Computed values

Compound, Space group, Case, Method, Result
ordered Mg₀.₆₂₅Zn₀.₃₇₅, "Cmmm, No. 65", -, DFT-r2SCAN, "real part of the dielectric function at 633 nm -33; optical dielectric constant (imaginary part, 633 nm) 19"
NaTlFe2Cl8, C2/m, -, r²SCAN+U+rVV10, centre of gravity of the occupied Cl 3p states with respect to the top of the valence band -1.50 eV
RaCr(AsO4)2, C2/m, -, r²SCAN+U, ΔE to next VB (same spin) 0.24 eV
BaAuZnSn₂, "I4̄m2, No. 119", -, DFT-r2SCAN, mean imaginary dielectric constant ε₂ due to interband transitions at wavelengths of 800 to 2500 nm 14
NaTl₃Os₂O₉, "Cmcm, No. 63", -, DFT-r2SCAN, mean atomic volume 15.4 Å^3/atom
W2Ru6B, Fm-3m, 99Ru Mössbauer spectrum, DFT-r2SCAN, Ru isomer shift relative to Ru metal -0.03 mm/s; signed quadrupole coupling constant (QCC) of Ru -0.35 mm/s; EFG tensor eigenvalue Vzz for Ru -4.50 ×10²¹ V/m²; EFG asymmetry (Ru) 0.00
Mg₄Pd₁₅Sb, "P4/mmm, No. 123", -, DFT-r2SCAN, "real part of the dielectric function at 633 nm -6.1; optical dielectric constant (imaginary part, 633 nm) 21"
Pb₃VBr₂Cl₆, "C2/m, No. 12", -, DFT-HSE06, calculated direct band gap 2.59 eV; bandgap calculated with spin–orbit coupling (SOC) 2.29 eV
Nb₂NiB₃, "Fmmm, No. 69", -, DFT-r2SCAN, "bare plasma frequency ωpl 3.06 eV; root mean square (RMS) electron velocity on the Fermi surface 4.58 ×10⁵ m/s; electrical resistivity times electron MFP 25.1 ×10⁻¹⁶ Ω m²; ωp,min 2.80 eV; largest principal value of ωp 3.39 eV; figure of merit ρλ along the optimal transport axis 21.2 ×10⁻¹⁶ Ω m²"
Rb₂KTl₃Br₆, "C2/m, No. 12", -, r²SCAN+rVV10 shifted to the HSE06 gap, photon energy at which the direct absorption coefficient reaches 1 μm⁻¹ 4.30 eV; calculated blueshift of the absorption onset from the bandgap 0.17 eV; photon energy at which the direct absorption coefficient reaches 10 μm⁻¹ 4.89 eV; α_dir(589 nm) 0.00 per μm; photovoltaic efficiency limit of a 0.5 μm film from direct optical transitions 0.0 %
NiCu₃, "Fm3̄m, No. 225", -, DFT-r2SCAN, interband ε2 at 3 eV 8.4; interband ε2 at 5 eV 5.3
BaCu₅Ga₂, "Immm, No. 71", -, DFT-r2SCAN, R at λ = 450 nm 55 %; R at λ = 550 nm 69 %; R at λ = 633 nm 79 %; R at λ = 650 nm 80 %
Zr₃Se₄, "P6₃/m, No. 176", -, r²SCAN+rVV10, "real part of the dielectric function at 633 nm 1.8; optical dielectric constant (imaginary part, 633 nm) 5.6"
MgV2Ir3, P4/mmm, -, DFT-r2SCAN, mean atomic volume 14.2 Å^3/atom
CaNi4B4, P42/n, -, DFT-r2SCAN, calculated E_gap 0.00 eV
CrMn2Ir, P4/mmm, -, DFT-r2SCAN, R at λ = 450 nm 50 %; R at λ = 550 nm 52 %; R at λ = 633 nm 51 %; R at λ = 650 nm 51 %
K₂Tl₃Br₅, "C2/m, No. 12", -, r²SCAN+rVV10, calculated E_gap 2.65 eV
Na₂Zn₃GeP₄, "Cm, No. 8", -, DFT-HSE06, calculated E_gap 0.20 eV
La₂Si₃O₉, "C2/m, No. 12", -, r²SCAN shifted to the HSE06 gap, "n(589 nm) at 43° from c 1.84; n (E ∥ b, λ = 589 nm) 1.87; real part of the refractive index at 589 nm with the electric field 22° off the a axis 1.90"
Pd₃Cu₂Au₂, "C2/m, No. 12", -, DFT-r2SCAN, C44 71.4 GPa; C55 43.5 GPa; C66 61.7 GPa; C15 -17.6 GPa; C25 -7.5 GPa; C35 31.3 GPa
TlAgMnBr₆, "P312, No. 149", -, r²SCAN+U+rVV10, mean energy of the filled manganese 3d states measured from the Fermi level -3.73 eV; Br 4p electron count per atom (filled states) 5.4; mean energy of the filled bromine 4p states measured from the Fermi level -2.27 eV
CrSeS, "P3̄m1, No. 164", -, DFT-HSE06, calculated direct band gap 0.76 eV
LaYAlGe, Amm2, -, DFT-r2SCAN, CIELAB lightness 73; colour parameter a* 1; CIELAB yellow-blue coordinate b* -3; CIELAB chroma C* 3
BaGaAl3, I4mm, -, DFT-r2SCAN, Ba 5p electron count per atom (filled states) 5.9; mean energy of the filled barium 5p states measured from the Fermi level -13.70 eV; Ga 4s electron count per atom (filled states) 1.1; mean energy of the filled gallium 4s states measured from the Fermi level -6.83 eV; Ga 4p electron count per atom (filled states) 2.6; mean energy of the filled gallium 4p states measured from the Fermi level -2.89 eV